{"compound": "CdZnSeTe", "space_group": "I2_12_12_1, #24", "method": "r²SCAN", "remark": "without LO-TO splitting", "maximum zone-center phonon frequency (no LO-TO splitting) [1/cm]": 194}
{"compound": "NaBSiS4", "space_group": "I-4, #82", "method": "PET-OMAD-S (machine-learned potential)", "remark": "without LO-TO splitting", "maximum zone-center phonon frequency (no LO-TO splitting) [1/cm]": 640}
{"compound": "SnGeSi6", "space_group": "Pm", "method": "vdW-DF2", "remark": "without LO-TO splitting", "maximum zone-center phonon frequency (no LO-TO splitting) [1/cm]": 458}
{"compound": "ScTiZr6Cu4", "space_group": "I4mm, #107", "method": "r²SCAN", "remark": "without LO-TO splitting", "maximum zone-center phonon frequency (no LO-TO splitting) [1/cm]": 248}
{"compound": "V3W5", "space_group": "Im-3m, #229", "system": "biaxially strained by -1.5% in the (110) plane", "method": "r²SCAN", "remark": "without LO-TO splitting", "maximum zone-center phonon frequency (no LO-TO splitting) [1/cm]": 318}
{"compound": "FrRb2TaO4", "space_group": "I-42m, #121", "method": "PET-MAD-S 1.6 (machine-learned potential)", "remark": "without LO-TO splitting", "maximum zone-center phonon frequency (no LO-TO splitting) [1/cm]": 834}
{"compound": "W2AgRh", "space_group": "Pmm2, #25", "method": "PBEsol", "remark": "without LO-TO splitting", "maximum zone-center phonon frequency (no LO-TO splitting) [1/cm]": 220}
{"compound": "TiTaCu", "space_group": "P4/nmm, #129", "system": "at a pressure of 9 GPa", "method": "HISS", "remark": "without LO-TO splitting", "maximum zone-center phonon frequency (no LO-TO splitting) [1/cm]": 281}
{"compound": "Sc3InGaN5", "space_group": "Imm2, #44", "method": "PET-OMAD-S (machine-learned potential)", "remark": "without LO-TO splitting", "maximum zone-center phonon frequency (no LO-TO splitting) [1/cm]": 640}
{"compound": "La3SbBiAs", "space_group": "C2/c, #15", "system": "at a pressure of 0.5 GPa", "method": "r²SCAN", "remark": "without LO-TO splitting", "maximum zone-center phonon frequency (no LO-TO splitting) [1/cm]": 151}
{"compound": "InBiO4", "space_group": "Cmmm, #65", "method": "PBEsol", "remark": "without LO-TO splitting", "maximum zone-center phonon frequency (no LO-TO splitting) [1/cm]": 653}
{"compound": "TiNH", "space_group": "F-43m", "system": "on the lattice of ZrNH", "method": "PBEsol+U", "remark": "without LO-TO splitting", "maximum zone-center phonon frequency (no LO-TO splitting) [1/cm]": 846}